Simulation summary

When Be₃CoFe₈O₁₆ (#115) is calculated with PBE+U, the calculated gap between occupied and unoccupied bands at the sampled k-points (may overestimate the band gap, reported as 0 below 0.1 eV) is 1.05 eV.
When Cs₂In₂Mn₂O₇ (#162) is calculated with PBE+U, the calculated gap between occupied and unoccupied bands at the sampled k-points (may overestimate the band gap, reported as 0 below 0.1 eV) is 0.00 eV.
We ran r2SCAN on F₁₁LiTi₂V (#12) and found that its calculated gap between occupied and unoccupied bands at the sampled k-points (may overestimate the band gap, reported as 0 below 0.1 eV) is 0.27 eV.
We ran PBE+U on Al₂InMn₃O₉ (#36) and found that its calculated gap between occupied and unoccupied bands at the sampled k-points (may overestimate the band gap, reported as 0 below 0.1 eV) is 1.19 eV.
We ran r2SCAN on CsNa2FeO3 (Pmmn) and found that its calculated gap between occupied and unoccupied bands at the sampled k-points (may overestimate the band gap, reported as 0 below 0.1 eV) is 0.00 eV.
We ran PBE on AlAuNi₃ (#198) and found that its calculated gap between occupied and unoccupied bands at the sampled k-points (may overestimate the band gap, reported as 0 below 0.1 eV) is 0.00 eV.
When F₄HgMn (#140) is calculated with PBE+U, the calculated gap between occupied and unoccupied bands at the sampled k-points (may overestimate the band gap, reported as 0 below 0.1 eV) is 1.15 eV.
When F₉Mn₂NiRb₃ (#194) is calculated with PBE+U, the calculated gap between occupied and unoccupied bands at the sampled k-points (may overestimate the band gap, reported as 0 below 0.1 eV) is 4.18 eV.
When Mg₄MnPt (#21) is calculated with PBE, the calculated gap between occupied and unoccupied bands at the sampled k-points (may overestimate the band gap, reported as 0 below 0.1 eV) is 0.00 eV.
When La3Cr5PbO14 (P321) is calculated with PBE+U, the calculated gap between occupied and unoccupied bands at the sampled k-points (may overestimate the band gap, reported as 0 below 0.1 eV) is 0.72 eV.
We ran r2SCAN on FeO₄RbSi (#33) and found that its calculated gap between occupied and unoccupied bands at the sampled k-points (may overestimate the band gap, reported as 0 below 0.1 eV) is 2.69 eV.
We ran PBE+U on Cd₂Mn₂O₉Ta₂ (#165) and found that its calculated gap between occupied and unoccupied bands at the sampled k-points (may overestimate the band gap, reported as 0 below 0.1 eV) is 2.25 eV.
When FeNi₂O₈P₂ (#14) is calculated with PBE+U, the calculated gap between occupied and unoccupied bands at the sampled k-points (may overestimate the band gap, reported as 0 below 0.1 eV) is 3.44 eV.
When Fe₈O₁₆SnZn₃ (#115) is calculated with r2SCAN, the calculated gap between occupied and unoccupied bands at the sampled k-points (may overestimate the band gap, reported as 0 below 0.1 eV) is 0.00 eV.
We ran PBE+U on CdF₇NaNi₂ (#74) and found that its calculated gap between occupied and unoccupied bands at the sampled k-points (may overestimate the band gap, reported as 0 below 0.1 eV) is 3.47 eV.
We ran r2SCAN on Sr2CaCr2O6 (I4/mmm) and found that its calculated gap between occupied and unoccupied bands at the sampled k-points (may overestimate the band gap, reported as 0 below 0.1 eV) is 0.00 eV.